DFT results

At the r²SCANh level, ordered Mg0.25Zn0.75O (Pmc21, #26) shows a net magnetization of 0.00 μB per atom.